Calculated properties

crystal  space group  case  theory  remark  ΔE_f [eV]
tetragonal AuNa₂  No. 140  neutral Au vacancy (V_Au), 24-atom cell, Na-rich  DFT-PBEsol  -  0.45
monoclinic Al₃Ga₂P₃As₂  No. 8  neutral antisite As on the Ga sublattice (As_Ga) (next to 2 As and 2 P), 30-atom cell, from the pure elements  DFT-PBEsol  -  2.15
rhombohedral GeSi₁₃  No. 160  neutral Si vacancy (V_Si) (site 9 of 13), 42-atom cell, Si-rich  PET-OMat-S (machine-learned potential)  -  3.53
SnSb2S2Te2  R-3m  neutral Sb vacancy, 28-atom cell, from the pure elements  PET-OMat-S (machine-learned potential)  -  -0.07
Si3CGe2  P3m1  neutral C interstitial, 24-atom cell, from the pure elements  DFT-PBEsol  -  1.46
orthorhombic Al₃P₂As  No. 21  neutral interstitial Al (Alᵢ), 24-atom cell, from the pure elements  DFT-PBE  doubtful: it includes the strain energy of another functional's geometry  3.54
monoclinic Nb₃TaPN₃  No. 6  neutral H in an interstitial position (Hᵢ), 32-atom cell, from the pure elements  AM05  doubtful: it includes the strain energy of another functional's geometry  0.11
trigonal PdTeSe  No. 156  neutral H in an interstitial position (Hᵢ), 27-atom cell, from the pure elements  DFT-PBE  doubtful: it includes the strain energy of another functional's geometry  0.97
trigonal Al₄N₃P  No. 156  neutral N vacancy (V_N) (site 1 of 3), 32-atom cell, from the pure elements  DFT-PBE  doubtful: it includes the strain energy of another functional's geometry  4.14
rhombohedral TiZrC₂  No. 166  neutral antisite Ti on the Zr sublattice (Ti_Zr), 28-atom cell, from the pure elements  SevenNet-0 (machine-learned potential)  -  -0.09
Mg5ZnO6  Cmmm  neutral Zn-on-Mg antisite (site 2 of 3), 24-atom cell, from the pure elements  PBE+D4  doubtful: it includes the strain energy of another functional's geometry  2.57
HgZnS2  P3m1  neutral Hg vacancy, 36-atom cell, from the pure elements  PET-OMAD-S (machine-learned potential)  -  2.28
trigonal MoNbS₂Se₂  No. 156  neutral Nb vacancy (V_Nb), 24-atom cell, from the pure elements  r2SCAN+D3(BJ)  -  4.92
In4PAs2Sb  Pmm2  neutral Sb-on-P antisite, 32-atom cell, from the pure elements  SevenNet-0 (machine-learned potential)  -  0.28
ZnTe  P63mc  neutral Zn-on-Te antisite (site 1 of 2), 32-atom cell, Te-rich  DFT-PBEsol  -  4.05
hexagonal TlSr₂AsI₂  No. 187  neutral antisite As on the Tl sublattice (As_Tl), under +0.75% of biaxial strain in the (0001) plane (on the ordered crystal's own axes), 24-atom cell, from the pure elements  SevenNet-l3i5 (machine-learned potential)  -  2.44
triclinic NiCo₄Si₁₀  No. 2  neutral interstitial Si (Siᵢ), 30-atom cell, from the pure elements  DFT (LDA)  doubtful: it includes the strain energy of another functional's geometry  1.90
hexagonal Ge₃Si₃N₈  No. 174  neutral Si vacancy (V_Si), 28-atom cell, from the pure elements  PET-OMat-S+D3(BJ) (machine-learned potential)  -  11.59
rhombohedral Li₈PbO₆ (octalithium plumbate)  No. 148  neutral interstitial Li (Liᵢ), 30-atom cell, from the pure elements  DFT (LDA)  doubtful: it includes the strain energy of another functional's geometry  -0.23
cadmium chromium sulfide thiospinel  -  neutral Cr vacancy (V_Cr), 28-atom cell, from the pure elements  DFT (r2SCAN)  -  5.59
orthorhombic W₃GeSi₅  No. 42  neutral W vacancy (V_W) (next to 1 Ge and 9 Si), 27-atom cell, from the pure elements  PET-MAD-S 1.6 (machine-learned potential)  -  3.38
orthorhombic TaPb₂ScO₆  No. 38  neutral interstitial O (Oᵢ), 30-atom cell, from the pure elements  DFT-PBEsol  -  0.73
monoclinic GeSi₁₁  No. 5  neutral H in an interstitial position (Hᵢ), 36-atom cell, Si-rich  revPBE  doubtful: it includes the strain energy of another functional's geometry  1.63
rhombohedral PtRh  No. 166  neutral Rh vacancy (V_Rh), 32-atom cell, Rh-rich  DFT-PBEsol  -  1.48
trigonal SnHfSSe₃  No. 156  neutral antisite S on the Hf sublattice (S_Hf), 24-atom cell, from the pure elements  revTPSS  doubtful: it includes the strain energy of another functional's geometry  5.66
trigonal Al₂InAs₃  No. 156  neutral Li in an interstitial position (Liᵢ), 24-atom cell, from the pure elements  PBE+rVV10L  doubtful: it includes the strain energy of another functional's geometry  0.25
trigonal Ge₃Br₂I₄  No. 164  neutral I vacancy (V_I) (site 2 of 2), 36-atom cell, from the pure elements  MACE-MPA-0 (machine-learned potential)  doubtful: it includes the strain energy of another functional's geometry  1.82
orthorhombic AlBa₃As₃  No. 64  neutral As vacancy (V_As) (next to 2 Al), 28-atom cell, from the pure elements  DFT-PBEsol  -  2.83
orthorhombic Zr₃HfO₈  No. 25  neutral O vacancy (V_O) (site 6 of 6), 24-atom cell, from the pure elements  DFT-PBE  doubtful: it includes the strain energy of another functional's geometry  5.71
Ga4P3N  Amm2  neutral Ga-on-P antisite (site 1 of 2), 32-atom cell, from the pure elements  DFT (LDA)  -  2.58
orthorhombic SnGeO₄  No. 30  neutral Ge vacancy (V_Ge), 24-atom cell, from the pure elements  DFT-PBEsol  -  11.50
tetragonal Ni₂LaP₂  No. 139  neutral P vacancy (V_P), 25-atom cell, from the pure elements  MACE-MPA-0 (machine-learned potential)  -  2.32